Crystal & Symmetry & Case & Theory & Remark & Result \\
\hline
Al substituting for Ti at the Σ5 (310)[001] symmetric tilt grain boundary in rock-salt TiN & - & one solute atom per 0.57 nm² & r²SCAN & not checked against measurements & E$_{seg}$,min (from a substitutional site in bulk TiN, negative if bound) -0.04 eV \\
Zn diffusion along the Rh(111)/Ti-terminated TiN(111) coincidence interface & - & matched at 16:13 surface cells, rotated by 13.9°, TiN strained by -0.4% and -0.4% & r²SCAN & this method missed its lab check; an idealized interface; metastable, as the host can rebuild around the defect & relative energy of the substitutional Zn–vacancy pair on Rh sites, referenced to the most stable Zn state there 1.39 eV \\
hexagonal AlTi$_{2}$N & P6$_{3}$/mmc, no. 194 & vacancy-mediated rhodium diffusion, on Al's site, paired with a vacancy of Al & optB86b-vdW on r²SCAN geometries & not checked against measurements & solute–vacancy binding energy (positive = attractive) -0.04 eV \\
surface reaction CH$_{2}$CHCH(CH$_{2}$)O_ads → CH$_{2}$CCH(CH$_{2}$)O_ads + H_ads on single-crystal Ir(100) & - & - & harmonic transition-state theory on RPBE//rev-vdW-DF2 & - & 200 °C forward rate constant, log10(k/s⁻¹) 9.4; 300 °C forward rate constant, log10(k/s⁻¹) 10.1; 400 °C forward rate constant, log10(k/s⁻¹) 10.6; log10 of the reverse reaction rate per site in s⁻¹ at unit coverages and 300 °C 7.7 \\